Computed values

crystal & system & functional & remark & stable charge state throughout the Si band gap [e] \\
\hline
an O vacancy near the interface of HfO2/SiO2 on Si(001) (model 2) & 0.8 Å into the amorphous SiO2 from interface 1, the upper (001) face of Si against SiO2 & r2SCAN meta-GGA & one site in one model; shallow levels aren't counted & 0.00 \\